According to PBEsol, perovskite-type SrZrO3 with 2 Y and 1 vacancy, both on the Sr sublattice, per 8 formula units (unstressed, most stable arrangement identified, Pm space group, pseudo-cubic notation with a ≤ b ≤ c) (remark: the same calculation in r2SCAN+rVV10 missed its lab check; the cell is polar, so this may be a frozen ferroelectric's response) has a frequency of the soft mode polarized along a of 82 1/cm, an ω_soft (E ∥ b) of 224 1/cm, a soft phonon frequency for polarization along c of 235 1/cm, an a-axis soft-mode contribution normalized to the a-axis ionic dielectric constant of 0.25, a fraction of the b-axis ionic permittivity due to the soft mode of 0.32 and a relative contribution of the soft mode to the lattice dielectric constant along c of 0.15.
At the LDA level, anatase TiO2 with 1 Y for Ti and 1 P for Ti in 16 formula units (lowest arrangement found, stress-free, space group Pm, the ideal anatase cell's axes a ≤ b) (remark: the same calculation in r2SCAN+rVV10 missed its lab check; the cell is polar, so this may be a frozen ferroelectric's response) shows a frequency of the soft mode polarized along a of 47 1/cm, an ω_soft (E ∥ b) of 248 1/cm, a soft phonon frequency for polarization along c of 297 1/cm, an a-axis soft-mode contribution normalized to the a-axis ionic dielectric constant of 0.18, a fraction of the b-axis ionic permittivity due to the soft mode of 0.12 and a relative contribution of the soft mode to the lattice dielectric constant along c of 0.10.